Within HSE06, Sn_Pd⁰ (next to 3 Sn and 6 Y) in trigonal PdSnY (space group No. 157) (pure-element reservoirs, 27-atom supercell) (remark: doubtful: it includes the strain energy of another functional's geometry) is found to have a formation energy of 1.89 eV.
Within PBEsol+D3(BJ), the (110) surface plane of orthorhombic ordered InSe0.5S0.5 (space group No. 31) (11.4 Å thick film) is found to have an E_vac − E_VBM of 5.58 eV.
H_i⁰ in tetragonal AlPd6Y (space group No. 123) (pure-element reservoirs, 32-atom supercell) was studied in N12 (remark: doubtful: it includes the strain energy of another functional's geometry), where its formation energy equals -0.39 eV.
Sb_S (site 1 of 2) in a sheet of Br2S2Zr (doped with 8.33% antimony) was studied in HISS (remark: doubtful), where its electron affinity equals 4.85 eV.
Within r²SCANh, CoSeBr (space group C2/m) is found to have a calculated bandgap energy of 1.73 eV.
Within PBEsol, LaAg2Al2 (space group I4/mmm) is found to have an elastic stiffness constant C33 of 113.8 GPa, an elastic stiffness constant C44 of 36.57 GPa, a polycrystalline Poisson's ratio ν (Hill average) of 0.337, an aggregate compressional wave velocity VP of 4.399 km s⁻¹, a polycrystalline shear wave velocity of 2.182 km s⁻¹ and a θD^el of 264.7 K.
Within rev-vdW-DF2, monoclinic As2OS2 (space group No. 5) (remark: doubtful) is found to have a volume of 23.4 Å³ per atom.
Within PBEsol, orthorhombic FeNV3 (space group No. 63) is found to have a unit cell dimension a of 2.816 Å, a cell length b of 9.935 Å, a unit-cell edge length c of 7.678 Å, a density of 6.884 g cm⁻³, an average nearest-neighbor distance ⟨dNN⟩ of 2.054 Å and a mean separation ⟨d⟩ between iron and its 8 closest neighbors of 2.443 Å.
Cl_Se (site 2 of 3) in monoclinic ordered VSnS2.5Se1.5 (space group No. 6) (site fraction 1/6) was studied in PBEsol+DMFT, where its max. long-lived d moment (PM state) equals 1.545 Bohr magnetons and its largest instantaneous d-shell moment m_inst equals 2.209 Bohr magnetons.
The (100) surface of AuAl (space group P4/nmm) (10.6 Å film) was studied in LDA, where its mean density of states in a window of roughly ±0.2 eV centred on EF equals 0.318 states/eV per atom.
Within r²SCAN, orthorhombic CuGe4La2Pt (space group No. 38) is found to have a formation energy of -0.84 eV/atom.
Within r²SCAN, the (110) surface plane of tetragonal FeHfMgSc (space group No. 99) (4.3 Å thick film) is found to have an average nearest-neighbor distance ⟨dNN⟩ of 2.584 Å, a slab thickness d between the centres of the outermost atoms of 2.289 Å and a minimum interatomic distance of 2.414 Å.
triclinic IrPdTa10 (space group No. 2) was studied in SevenNet-0 (machine-learned potential), where its formation energy equals -0.21 eV/atom.
rhombohedral Ni2PtSi4 (space group No. 166) was studied in PET-OMat-S (machine-learned potential), where its softest optical mode frequency at q = 0 (negative if unstable) equals 69.19 cm⁻¹.
Co_Al⁰ in tetragonal AlCoTa4 (space group No. 124) (24 atoms/cell) was studied in PBEsol, where its mean density of states in a window of roughly ±0.4 eV centred on EF equals 0.935 states/eV per atom.
Within optB86b-vdW, a two-dimensional crystal of trigonal I2La2Pb (space group No. 164) (1L nanosheet) is found to have an electron affinity of 4.20 eV.